Computed values

When Y2InGe in P21/m is calculated with r²SCAN, the unsigned quadrupole coupling constant (QCC) of Ge is 21.8 MHz and the highest-frequency Ge NQR line is 3.34 MHz.
We ran r²SCAN on Ba₂SrNbO₆ in #12 and found that its unsigned quadrupole coupling constant (QCC) of Sr is 28.5 MHz, its highest-frequency Sr NQR line is 4.74 MHz, its main component V_zz of the EFG tensor at Nb is -1.47 ×10²¹ V/m², its niobium electric field gradient (EFG) asymmetry parameter is 0.56, its unsigned quadrupole coupling constant (QCC) of Nb is 11.4 MHz and its highest-frequency Nb NQR line is 1.84 MHz.
When KLaSi(CN₂)₄ in #18 is calculated with r²SCAN, the unsigned quadrupole coupling constant (QCC) of La is 23.3 MHz, the highest-frequency La NQR line is 4.77 MHz, the main component V_zz of the EFG tensor at Si is -1.07 ×10²¹ V/m² and the silicon electric field gradient (EFG) asymmetry parameter is 0.37.
We ran r2SCAN+rVV10 on Rb₂MnCrS₄ in #70 and found that its unsigned quadrupole coupling constant (QCC) of Mn is 26.7 MHz, its highest-frequency Mn NQR line is 8.00 MHz, its main component V_zz of the EFG tensor at Cr is 0.78 ×10²¹ V/m², its chromium electric field gradient (EFG) asymmetry parameter is 0.86, its unsigned quadrupole coupling constant (QCC) of Cr is 2.83 MHz and its highest-frequency Cr NQR line is 1.58 MHz.
When TaCoZn₂ in #99 is calculated with r²SCAN, the unsigned quadrupole coupling constant (QCC) of Co is 4.74 MHz and the highest-frequency Co NQR line is 1.02 MHz.
We ran r2SCAN+rVV10 on potassium tetrabromogallate in #161 and found that its unsigned quadrupole coupling constant (QCC) of Ga is 5.08 MHz and its highest-frequency Ga NQR line is 2.88 MHz.
When BaSrZnO₃ in #63 is calculated with r²SCAN, the unsigned quadrupole coupling constant (QCC) of Sr is 75.8 MHz, the highest-frequency Sr NQR line is 12.6 MHz, the main component V_zz of the EFG tensor at Zn is -3.85 ×10²¹ V/m², the zinc electric field gradient (EFG) asymmetry parameter is 0.23, the unsigned quadrupole coupling constant (QCC) of Zn is 11.4 MHz and the highest-frequency Zn NQR line is 3.37 MHz.
We ran r²SCAN on MgZn5Al in Pnma and found that its unsigned quadrupole coupling constant (QCC) of Al is 5.13 MHz and its highest-frequency Al NQR line is 1.51 MHz.
When ZrTiCN in #160 is calculated with r²SCAN, the unsigned quadrupole coupling constant (QCC) of N is 0.148 MHz and the highest-frequency N NQR line is 0.111 MHz.
When BaSrTi₂N₄ in #99 is calculated with r²SCAN, the unsigned quadrupole coupling constant (QCC) of Sr is 48.2 MHz and the highest-frequency Sr NQR line is 8.03 MHz.
When Ac₂AsH₂Cl in #164 is calculated with r²SCAN, the unsigned quadrupole coupling constant (QCC) of Cl is 2.44 MHz and the highest-frequency Cl NQR line is 1.22 MHz.
We ran r²SCAN on calcium zinc oxysulfide in #62 and found that its unsigned quadrupole coupling constant (QCC) of Zn is 17.2 MHz, its highest-frequency Zn NQR line is 4.94 MHz, its main component V_zz of the EFG tensor at O is 5.35 ×10²¹ V/m², its oxygen electric field gradient (EFG) asymmetry parameter is 0.80, its unsigned quadrupole coupling constant (QCC) of O is 3.31 MHz and its highest-frequency O NQR line is 0.905 MHz.